With DD-r2SCAN, we obtain for a platinum interstitial defect (Pt_i) in α-Al2O3 (total magnetic moment 0 μB for q = 0 and 1 μB for q = -1, metastable configuration at q = 0) (remark: one charge is never the lowest (negative U)) a mass-weighted displacement ΔQ between the charge states (0/-1) of 7.99 amu^½ Å and a largest displacement of an atom between the charge states (0/-1) of 0.65 Å. With HSE06-D3(BJ)//r2SCAN+rVV10, we obtain for the etch step (*Ge)2GeF2 + F(g) → (*Ge)GeF3 + *Ge• (F• breaking the Ge-Ge back bond; once the site has reacted with 1 HF) on Ge(100)-(2×1), with one H on each dimer atom (1.28 nm² cell) (remark: not checked against measurements; its electronic state is in doubt) a reaction energy (from the separated reactants to the product) of -2.95 eV. Calculations on a free-standing (001) slab, 2.85 nm thick, of P1 Ta1 (I41md, tetragonal) (20 atomic layers thick, inequivalent surfaces, Ta termination on top, T = 300 K, current ∥ the more conductive in-plane ⟨100⟩ axis) with PBEsol + non-self-consistent spin-orbit coupling on rescaled r2SCAN geometries (remark: not checked against measurements; functionals differ widely on its moments) yield a ballistic conductance per width (Fermi level shifted by -0.2 eV) of 13.8 G₀/nm, a ballistic conductance per width (Fermi level shifted by -0.1 eV) of 12.9 G₀/nm, a ballistic conductance per width (Fermi level shifted by +0.1 eV) of 9.26 G₀/nm and a ballistic conductance per width (Fermi level shifted by +0.2 eV) of 7.19 G₀/nm. Calculations on one impact of a neutral 25 eV Kr atom on clean Si(100)-p(2×2) asymmetric-dimer surface after addition of 13.5 F/nm² (incidence along the normal, impact parameter b = 1.30 Å to F at height 0.8 Å above the top and b = 1.50 Å to F at height 0.6 Å above the top, aimed 0.1 Å from the highest Si atom, slab at 0 K, at maximum projectile force) with RPBE on r2SCAN geometries (remark: not checked against measurements; one trajectory, not a mean) yield a potential energy (relative to the slab at rest and the projectile far away) of 10.76 eV. Calculations on a pair made of a titanium dopant on a hafnium site and a strontium dopant on a hafnium site (Ti_Hf–Sr_Hf) in monoclinic HfO2 (P21/c, monoclinic) (charge -1, spin 1/2, about C1 symmetry, nucleus: Ti with 6 O at 1.84 to 2.17 Å, part of the defect, 2.85 Å from the atom with the most spin) with DD-PBE0 on HSE06 geometries (remark: not checked against measurements; this charge is never the stable one) yield a quadrupole coupling eQVzz/h of ⁴⁷Ti of -22.5 MHz. Calculations on a Zn atom (bonded to 4 O; 3.31 Å from the defect) at an O vacancy with one H 2.1 Å away (charge -1; as H on metal; the missing O was bonded to 1 Ga and 3 Zn; the metals nearest to the vacant site are Ga at 1.5 Å, Zn at 1.7 Å, Zn at 1.8 Å, Zn at 2.0 Å and Zn at 3.3 Å) in amorphous In-Ga-Zn oxide (In:Ga:Zn = 1:1:2) with HSE06 on r2SCAN geometries (remark: such values missed their lab check; a learned potential made the glass; it may ionize in a larger cell; metals trap two of the electrons, and in HSE06 such forms are almost never as stable as charge +1) yield a quadrupole coupling C_Q of ⁶⁷Zn of -21.2 MHz. Calculations on the tetragonal (P42/nmc) phase of HfO2 with cation-site Y on 6.25% of cation sites and anion-site H on 3.12% of anion sites (relaxed lattice parameters and positions (zero stress), one Hf30Y2O62H2 SQS, no configurational averaging) with DFT-LDA (remark: not checked against measurements) yield a shortest edge of the pseudocubic cell of 5.014 Å, a middle edge of the pseudocubic cell of 5.025 Å and a longest edge of the pseudocubic cell of 5.094 Å. Calculations on the surface reaction AlCl3(ads) → AlCl2(ads) + Cl(ads) on Al/Ni-terminated NiAl(110) with 22.4 Ni adatoms per nm² (slab area 0.94 × 10⁻¹⁴ cm² per cell) with harmonic transition-state theory on rev-vdW-DF2 (remark: this method missed its lab check on clean surfaces' barriers; may be too fast, as any rise to the separated fragments isn't counted) yield a log10 of the reaction probability per collision from the gas (300 °C) of 0.0.